Computed values

A Zn atom (bonded to 4 O; 2.36 Å from the defect) at interstitial H (charge -1; as a hydroxyl; nearest metals Zn at 2.4 Å, Zn at 2.4 Å, Zn at 2.4 Å, Zn at 2.9 Å and Zn at 3.0 Å) in amorphous InGaZnO4 was studied in r2SCAN (remark: not checked against measurements; a learned potential made the glass; metals trap two of the electrons, and in HSE06 such forms are almost never as stable as charge +1; includes a lasting rearrangement of the glass; without the cell's charged background, about 0.2 eV higher per unit of positive charge; with the core hole its sign may differ), where its ΔEB(Zn 1s, initial state) with respect to the pristine-film Zn average equals -0.31 eV and its initial-state contribution to the Zn 1s binding energy shift, referenced to the same atom with no defect present equals -0.24 eV.